Within ωB97M-V/C-PCM//B3LYP-D4, the aqueous cleavage of the Al-O bond of Al(OH)2(H2O)-OSi(OH)3 (a cluster model of a silicate of Al) by water (helped by NH3) (with 3 extra water molecules treated explicitly, 1 mol L⁻¹ etchant, via hydrolysis) (remark: this method missed its lab check; the change with temperature is unreliable; the metal has fewer neighbors than in many solids, so may react far more easily than its film; the metal may hold too few waters; ωB97M-V's barriers on metals are below measured ones; forms with a further bridge, which can be much lower, were left out) is found to have a log10 of the Eyring rate constant per bond (s⁻¹) at 80 °C and 1 M etchant of 2.4.
Within PBEsol ΔSCF on r²SCAN+rVV10 geometries, an In atom (bonded to 3 N, and to O of the surface) of intact adsorbed In(NMe2)3 on hydroxylated α-Al2O3(0001), with 15.3 bridging OH per nm² (coverage 0.73 per nm²) (remark: not checked against measurements) is found to have a core-level In 3d5/2 binding-energy shift (relative to In bonded to 3 N in gaseous In(NMe2)3) of -1.04 eV.
Within DFT (r2SCAN), a Zn atom (bonded to 5 O; 3.24 Å from the defect) at interstitial H (charge -1; as a hydroxyl; nearest metals Ga at 2.4 Å, Zn at 2.5 Å, Ga at 2.8 Å, In at 2.8 Å and Zn at 3.0 Å) in amorphous In-Ga-Zn oxide (In:Ga:Zn = 1:4:1) (remark: not checked against measurements; a learned potential made the glass; metals trap two of the electrons, and in HSE06 such forms are almost never as stable as charge +1; without the cell's charged background, about 0.2 eV higher per unit of positive charge; with the core hole its sign may differ) is found to have an initial-state ΔBE(Zn 1s) vs. the Zn mean in the defect-free film of 0.17 eV and a defect-induced initial-state shift in the Zn 1s binding energy of the same atom of 0.12 eV.
Within HSE06 on r²SCAN geometries, a Ga atom (bonded to 4 O; 2.63 Å from the defect) at an O vacancy holding one H (charge +1; as H on metal; the missing O was bonded to 3 Ga; nearest metals Ga at 1.6 Å, Ga at 2.8 Å, Ga at 3.0 Å, Ga at 3.1 Å and Ga at 3.3 Å) in amorphous-phase Ga2O3 (remark: such values missed their lab check; a learned potential made the glass) is found to have a ⁷¹Ga quadrupolar coupling constant C_Q of 17.6 MHz.
Within DFT (r2SCAN), an O atom (bonded to 4 Zn; 3.61 Å from the defect) at interstitial H (charge -1; as a hydroxyl; nearest metals Zn at 2.4 Å, Zn at 2.6 Å, Zn at 2.7 Å, Zn at 2.7 Å and Zn at 2.7 Å) in amorphous oxide of Ga and Zn in the atomic ratio 1:5 (remark: not checked against measurements; a learned potential made the glass; metals trap two of the electrons, and in HSE06 such forms are almost never as stable as charge +1; includes a lasting rearrangement of the glass; without the cell's charged background, about 0.2 eV higher per unit of positive charge; with the core hole its sign may differ) is found to have an initial-state ΔBE(O 1s) vs. the O mean in the defect-free film of -0.11 eV and a defect-induced initial-state shift in the O 1s binding energy of the same atom of -0.06 eV.
A Ga atom (bonded to 4 O; to 5 O without the defect; 3.69 Å from the defect) at an O vacancy with one H 3.9 Å away (charge +1; as H on metal; the missing O was bonded to 3 Ga; the metals nearest to the vacant site are Ga at 1.8 Å, Ga at 2.1 Å, Ga at 2.4 Å, Ga at 2.9 Å and Ga at 3.2 Å) in amorphous oxide of Ga and Zn in the atomic ratio 5:1 was studied in DFT (r2SCAN) (remark: not checked against measurements; a learned potential made the glass; without the cell's charged background, about 0.2 eV higher per unit of positive charge; with the core hole its sign may differ), where its initial-state ΔBE(Ga 1s) vs. the Ga mean in the defect-free film equals -0.12 eV and its defect-induced initial-state shift in the Ga 1s binding energy of the same atom equals 0.00 eV.
Within LC-ωPBE-D3(BJ)/SMD//B3LYP-D4, the aqueous cleavage of the Si-Ge bond of SiH2-Ge on an edge of a ten-atom cage cut from silicon and capped with H, as on a (100) face, with Si elsewhere (a cluster model of SiGe) by HF2⁻ (3 additional explicit H₂O, etchant at 1 mol L⁻¹, associative reaction path) (remark: this method missed its lab check) is found to have a ΔGRC relative to isolated reactants (T = 25 °C) of 27.0 kJ/mol, a first transition-state free energy referenced to the reactants at infinite separation (silicon–fluorine bond formation, 25 °C) of 67.7 kJ/mol, a free energy of intermediate 1 (adduct) at 25 °C with respect to the separated reactants of 60.2 kJ/mol, a ΔG of the second intermediate vs. separated reactants (bond broken, new group bound to the center, 25 °C) of 87.5 kJ/mol, a free energy of the H-transfer transition state TS3 relative to the isolated reactants at 25 °C of 80.5 kJ/mol and a free energy of the product complex with respect to the isolated reactants at 25 °C of -13.8 kJ/mol.
Within DFT (r2SCAN), an O atom (bonded to 1 In, 1 Ga and 1 Zn; 2.78 Å from the defect) at an O vacancy (charge +2; the missing O was bonded to 1 Ga and 3 Zn; nearest metals Zn at 2.4 Å, Zn at 2.5 Å, Zn at 2.6 Å, Ga at 2.7 Å and In at 3.1 Å) in a-InGaZnO (In:Ga:Zn = 3:2:1) (remark: not checked against measurements; a learned potential made the glass; without the cell's charged background, about 0.2 eV higher per unit of positive charge; with the core hole its sign may differ) is found to have an initial-state ΔBE(O 1s) vs. the O mean in the defect-free film of -0.06 eV and a defect-induced initial-state shift in the O 1s binding energy of the same atom of 0.04 eV.